Calculated properties

Crystal  Space group  Case  Functional  Remark  Result
CrB-type scandium monosilicide  -  Bi dopant on a Sc site, Bi doping level: 7.14%  r2SCAN+SOC  -  average DOS within approximately ±0.4 eV of the Fermi level 0.485 states/eV per atom
Ta2AlC MAX phase  -  Ag dopant on a Ta site, 1 out of 16  HSE12s  -  average DOS within approximately ±0.4 eV of the Fermi level 0.269 states/eV per atom
hexagonal HfNbN2  P-6m2  C dopant on a N site (next to 3 Hf and 3 Nb), 1 out of 24  r2SCAN meta-GGA  -  average DOS within approximately ±0.4 eV of the Fermi level 0.277 states/eV per atom
rhombohedral Mg2IrCu3  R-3m  -  rSCAN  -  average DOS within approximately ±0.4 eV of the Fermi level 0.413 states/eV per atom
Ti2WTa2C5  R3m  neutral Ti-on-W antisite, 40-atom cell  DFT (PBEsol)  -  average DOS within approximately ±0.4 eV of the Fermi level 0.279 states/eV per atom
rhombohedral Au3In3Sb  R-3  -  r2SCAN meta-GGA  -  average DOS within approximately ±0.4 eV of the Fermi level 0.349 states/eV per atom
ScRhIn5  P4/mmm  neutral H interstitial, 28-atom cell  r2SCAN+D3(BJ)  -  average DOS within approximately ±0.4 eV of the Fermi level 0.309 states/eV per atom
tetragonal Ti2Co2Cu2GaAl  P-4m2  neutral Ti vacancy defect (site 2 of 2), cell size N_atoms = 32  r2SCAN meta-GGA  -  average DOS within approximately ±0.4 eV of the Fermi level 0.719 states/eV per atom
trigonal niobium subcarbide (Nb2C)  P-3m1  Sr dopant on a Nb site, 1 out of 18  r2SCAN-L  -  average DOS within approximately ±0.4 eV of the Fermi level 0.546 states/eV per atom
rhombohedral Mg4ZnHg3F8  R-3m  -  r2SCAN+SOC  -  average DOS within approximately ±0.4 eV of the Fermi level 0.097 states/eV per atom
hexagonal Hf4ZnGeC2  P-6m2  Ta dopant on a Hf site (site 2 of 2), 1 out of 16  r2SCAN meta-GGA  -  average DOS within approximately ±0.4 eV of the Fermi level 0.356 states/eV per atom
Sr5Tl3  Fmmm  neutral H interstitial, 32-atom cell  HSEsol  -  average DOS within approximately ±0.4 eV of the Fermi level 0.832 states/eV per atom
tetragonal ditantalum silicide (Ta2Si)  I4/mcm  Zn dopant on a Ta site, 1 out of 16  HSE06 hybrid DFT  -  average DOS within approximately ±0.4 eV of the Fermi level 0.412 states/eV per atom
Mg7Sb  P-6m2  Ag substituting for Mg (site 2 of 3), 1 in 42  optB88-vdW  doubtful  average DOS within approximately ±0.4 eV of the Fermi level 0.381 states/eV per atom
trigonal Ta4Nb2C3  P3m1  neutral Nb vacancy defect (site 2 of 2), cell size N_atoms = 36  HSE06 hybrid DFT  -  average DOS within approximately ±0.4 eV of the Fermi level 0.256 states/eV per atom
orthorhombic NpAl4  Imma  -  mBEEF  not the ground state  average DOS within approximately ±0.4 eV of the Fermi level 1.088 states/eV per atom; electron spin polarization in an energy window around E_F 63.35 %; maximum local spin moment 3.795 Bohr magnetons